First-principles data

According to RPBE, H diffusion along the coincidence interface of Rh(111) with TiN(001) (matched at 16:11 surface cells, rotated by 4.3°, TiN strained by 2.4% and -0.8%) (remark: the same calculation in r2SCAN missed its lab check; an idealized interface) has a relative stability of substitutional H (energy above the lowest-energy H state there) of 0.75 eV and an interstitial hydrogen energy relative to the most stable hydrogen state there of 0.00 eV.